DFT results

r²SCAN run on Sn2CrSe4 [#55] finished: sizes of spin moments (with spin-orbit coupling, Cr) = 2.89 μB, net spin moment (with spin-orbit coupling) = 2.53 μB per formula unit
r²SCAN run on Pt3CoCa2Ge4 [#115] finished: sizes of spin moments (with spin-orbit coupling, Co) = 1.43 μB
r2SCAN+rVV10 run on NbFr2IBr5 [#107] finished: sizes of spin moments (with spin-orbit coupling, Nb) = 0.70 μB, net spin moment (with spin-orbit coupling) = 1.00 μB per formula unit
r2SCAN+U run on Rb2Pu3ZrO12 [R-3] finished: sizes of spin moments (with spin-orbit coupling, Pu) = 1.80 μB, net spin moment (with spin-orbit coupling) = 5.74 μB per formula unit
r2SCAN+U+rVV10 run on TlGeVBr6 [#149] finished: sizes of spin moments (with spin-orbit coupling, V) = 1.91 μB, net spin moment (with spin-orbit coupling) = 2.00 μB per formula unit
r²SCAN run on Np2PaNa3N6 [#12] finished: sizes of spin moments (with spin-orbit coupling, Np) = 1.61 μB, net spin moment (with spin-orbit coupling) = 3.70 μB per formula unit
r²SCAN run on AmMoO4Br [P-1] finished: sizes of spin moments (with spin-orbit coupling, Am) = 5.24 μB
r²SCAN run on cobalt distannide [#64] finished: sizes of spin moments (with spin-orbit coupling, Co) = 0.67 μB
r²SCAN run on Bi2FeSc6 [#189] finished: sizes of spin moments (with spin-orbit coupling, Fe) = 2.41 μB, net spin moment (with spin-orbit coupling) = 0.78 μB per formula unit
r²SCAN run on HfPuNa2S4 [#10] finished: sizes of spin moments (with spin-orbit coupling, Pu) = 4.70 μB
r2SCAN+U run on PuBrCl2 [#9] finished: sizes of spin moments (with spin-orbit coupling, Pu) = 4.56 μB, net spin moment (with spin-orbit coupling) = 4.85 μB per formula unit
r²SCAN run on MnPt12Al3 [P4/mmm] finished: sizes of spin moments (with spin-orbit coupling, Mn) = 4.05 μB